Compound; System; Theory; Remark; Result
amorphous Si3N4 with 4.3 NH2 and 4.3 NH per nm²; reaction N-H* + HfCp(NMe2)3 → N-Hf(C5H5)(NMe2)2* + HNMe2 (HfCp(NMe2)3 = (cyclopentadienyl)tris(dimethylamido)hafnium), 1.16 nm² cell; HSE06-D3(BJ)//r2SCAN+rVV10; "r2SCAN+rVV10 missed its lab check on barriers; a lower, reacted state exists; its edge-sharing tetrahedra may be unusually reactive; one patch of a glass that a learned potential made; the slab has a lower form"; surface reaction barrier starting from the adsorbed state 0.62 eV
bare TiN(100); "reaction Mo(CO)6 → Mo(CO)5* + CO* at a full inhibitor layer of hexafluoroacetylacetone (enol) (bound by Hhfac → C5HO2F6* + ½ H2; 2.8 per nm²), 1.78 nm² cell"; rev-vdW-DF2//r2SCAN+rVV10; "not checked against measurements; from a constrained structure, not a true saddle; its electronic state is in doubt"; surface reaction barrier starting from the adsorbed state 5.27 eV
hydroxylated monoclinic HfO2(-111), with 2.3 terminal OH and 2.3 bridging OH per nm²; "reaction C3H9OSi* + H* → C3H10OSi at a full inhibitor layer of (dimethylamino)trimethylsilane (bound by SiMe3(NMe2) + H* → SiC3H9* + C2H7N; 3.1 per nm²), 1.31 nm² cell"; rev-vdW-DF2//r2SCAN+rVV10; "r2SCAN+rVV10 missed its lab check on layers' densities and losses; a lower path may exist"; kinetic barrier 0.89 eV
dried amorphous SiO2, with strained, exposed Si and 1.4 free OH per nm²; "reaction RuCp2 → Ru(C5H5)* + C5H5* (opening one of the surface's Si-O bonds; RuCp2 = bis(cyclopentadienyl)ruthenium), 1.45 nm² cell"; HSE06-D3(BJ)//r2SCAN+rVV10; "r2SCAN+rVV10 missed its lab check on barriers; an unconfirmed saddle; one patch of a glass that a learned potential made; the slab has a lower form"; "surface reaction barrier starting from the adsorbed state 1.24 eV; ETS relative to the separated reactants 0.35 eV"
bare (111) face of copper; reaction Hf(MeCp)2Me2 → Hf(MeCp)Me2* + MeCp* (Hf(MeCp)2Me2 = dimethylbis(methylcyclopentadienyl)hafnium), 1.48 nm² cell; rev-vdW-DF2//r2SCAN+rVV10; "r2SCAN+rVV10 missed its lab check on barriers; the saddle may be that of another motion"; "surface reaction barrier starting from the adsorbed state 1.42 eV; ETS relative to the separated reactants 0.59 eV"
Ru(0001) at full monolayer H* coverage on fcc sites; reaction Ru(tmm)(CO)3 → Ru(tmm)(CO)2* + CO* (Ru(tmm)(CO)3 = tricarbonyl(trimethylenemethane)ruthenium), 1.01 nm² cell; rev-vdW-DF2//r2SCAN+rVV10; r2SCAN+rVV10 missed its lab check on barriers; "surface reaction barrier starting from the adsorbed state 1.37 eV; ETS relative to the separated reactants 0.96 eV"
Si(100)-(2×1), with one NH2 and one H on each dimer, and every NH2 on the same side of the row; reaction Si-H* + RuO4 → Si-(RuO4·H)*, 1.18 nm² cell; HSE06-D3(BJ)//r2SCAN+rVV10; "r2SCAN+rVV10 missed its lab check on barriers; a lower path may exist; a lower, reacted state exists; an electron probably moves on adsorption; its electronic state is in doubt"; surface reaction barrier starting from the adsorbed state 0.14 eV
bare W(110); "reaction C6H6N* + H2 → aniline + H* at a full inhibitor layer of aniline (bound by aniline → C6H6N* + ½ H2; 2.7 per nm²), 1.48 nm² cell"; r2SCAN+rVV10; this method missed its lab check on layers' densities and losses; "surface reaction barrier starting from the adsorbed state 0.79 eV; ETS relative to the separated reactants 0.71 eV; largest barrier from a minimum on the path itself 2.05 eV; reaction energy from the separated reactants to the adsorbed products -0.42 eV; E(separated products) − E(separated reactants) 2.09 eV; by-product desorption energy 2.52 eV"
wurtzite CoO(0001) with 5.7 bridging OH per nm² (a model of cobalt's native oxide), carrying the product of Mo(CO)6 → Mo(CO)5* + CO; reaction Mo(CO)5* + H2 → Mo(CO)5(H2) (which leaves the surface), 1.40 nm² cell; HSE06-D3(BJ)//r2SCAN+rVV10; not checked against measurements; "surface reaction barrier starting from the adsorbed state 0.81 eV; ETS relative to the separated reactants 0.67 eV; reaction energy from the separated reactants to the adsorbed products 0.30 eV; E(separated products) − E(separated reactants) 0.90 eV; by-product desorption energy 0.60 eV"